Formula; Symmetry; System; Method; Remark; Result
Ti2LaNaO6; #121; +1.2% biaxial strain parallel to (100); SevenNet-l3i5+D3(BJ) (machine-learned potential); -; "energy difference ΔE with respect to the unstrained lattice 3.417 meV per atom; average in-plane stress (tensile positive) 3.875 GPa"
Sn4SSeTe2; Pm; -0.8% biaxial strain in the (001) plane; DFT (LDA); -; "energy difference ΔE with respect to the unstrained lattice 0.810 meV per atom; average in-plane stress (tensile positive) -0.500 GPa"
trirutile MgSb2O6; -; -1.5% biaxial strain parallel to (001); DFT-PBE; -; "energy difference ΔE with respect to the unstrained lattice 5.293 meV per atom; average in-plane stress (tensile positive) -4.651 GPa"
Ga6In2Se5S3; #156; +1.6% strain applied along the [11-20] axis; SevenNet-0+D3(BJ) (machine-learned potential); -; "energy difference ΔE with respect to the unstrained lattice 1.280 meV per atom; tension-positive uniaxial stress 1.018 GPa"
rutile SnO2; -; +0.75% strain applied along the [100] axis; SevenNet-l3i5 (machine-learned potential); -; "energy difference ΔE with respect to the unstrained lattice 0.242 meV per atom; tension-positive uniaxial stress 0.823 GPa"
wurtzite InN; P63mc; +1% biaxial strain in the (0001) plane; DFT-PBE; -; "energy difference ΔE with respect to the unstrained lattice 2.100 meV per atom; average in-plane stress (tensile positive) 2.312 GPa"
TiSiO4; #5; +0.5% biaxial strain parallel to (100); rigid-ion Morse (force field); -; "energy difference ΔE with respect to the unstrained lattice 0.067 meV per atom; average in-plane stress (tensile positive) 0.115 GPa"
CrMo7N8; #25; +2.4% biaxial strain parallel to (001); DFT-PBEsol; doubtful; energy difference ΔE with respect to the unstrained lattice 26.15 meV per atom
ZnSiN2; P21/c; -0.5% biaxial strain in the (001) plane; SevenNet-l3i5 (machine-learned potential); -; "energy difference ΔE with respect to the unstrained lattice 0.531 meV per atom; average in-plane stress (tensile positive) -1.524 GPa"
pyrochlore Os2Cd2O7; -; -3% axial strain along [111] at fixed cross-section; PET-OMAD-S (machine-learned potential); -; "energy difference ΔE with respect to the unstrained lattice 10.67 meV per atom; tension-positive uniaxial stress -9.519 GPa"
AlCuCl4; #10; +2.4% strain applied along the [100] axis; DFT (r2SCAN); doubtful: it includes the strain energy of another functional's geometry; energy difference ΔE with respect to the unstrained lattice -1.868 meV per atom
zinc-blende CdTe; F-43m; +1.2% biaxial strain in the (001) plane; PBE+D3(BJ); -; "energy difference ΔE with respect to the unstrained lattice 1.160 meV per atom; average in-plane stress (tensile positive) 0.439 GPa"
alpha-Sn; -; +3% axial strain along [111] at fixed cross-section; GFN1-xTB (tight binding); -; "energy difference ΔE with respect to the unstrained lattice 9.257 meV per atom; tension-positive uniaxial stress 2.826 GPa"
thortveitite (Sc2Si2O7); -; -3% biaxial strain parallel to (001); rigid-ion Morse (force field); -; "energy difference ΔE with respect to the unstrained lattice 16.77 meV per atom; average in-plane stress (tensile positive) -8.024 GPa"
InSb; -; +1% axial strain along [111] at fixed cross-section; r²SCAN+rVV10; -; "energy difference ΔE with respect to the unstrained lattice 0.880 meV per atom; tension-positive uniaxial stress 0.792 GPa"
GeBi4Te7; #164; -3% biaxial strain parallel to (0001); rev-vdW-DF2; -; "energy difference ΔE with respect to the unstrained lattice 12.95 meV per atom; average in-plane stress (tensile positive) -2.110 GPa"
ordered AlP0.25As0.75; #8; under biaxial strain of -2.25% in the (001) plane, other dimensions fixed; MACE-MPA-0+D3(BJ) (machine-learned potential); -; "energy difference ΔE with respect to the unstrained lattice 14.11 meV per atom; average in-plane stress (tensile positive) -4.675 GPa"
zincblende BeSe; -; -3.6% strain applied along the [111] axis; DFT-PBEsol; -; "energy difference ΔE with respect to the unstrained lattice 11.60 meV per atom; tension-positive uniaxial stress -5.931 GPa"
Fe; #139; -1% biaxial strain parallel to (100); MEAM (force field); -; "energy difference ΔE with respect to the unstrained lattice 2.384 meV per atom; average in-plane stress (tensile positive) -3.297 GPa"
SnNb3; #221; shear strain of +1.2% between the [001] and [110] directions; PET-MAD-S 1.6 (machine-learned potential); -; "energy difference ΔE with respect to the unstrained lattice 0.515 meV per atom; shearing stress (τ) 0.800 GPa"
Al2GaInN4; #111; -1.6% strain applied along the [001] axis; PET-OMat-S (machine-learned potential); -; "energy difference ΔE with respect to the unstrained lattice 1.378 meV per atom; tension-positive uniaxial stress -2.274 GPa"
ScAlO3; R3c; +1.6% biaxial strain in the (0001) plane; DFT (LDA); -; "energy difference ΔE with respect to the unstrained lattice 7.280 meV per atom; average in-plane stress (tensile positive) 7.740 GPa"
InNiAuMn; #216; shear strain of +1.12% between the [110] and [001] directions; MACE-MPA-0 (machine-learned potential); -; "energy difference ΔE with respect to the unstrained lattice 0.282 meV per atom; shearing stress (τ) 0.499 GPa"
ZrGeSi4N8; #6; -3.6% biaxial strain parallel to (001); MACE-MPA-0 (machine-learned potential); -; "energy difference ΔE with respect to the unstrained lattice 31.04 meV per atom; average in-plane stress (tensile positive) -12.12 GPa"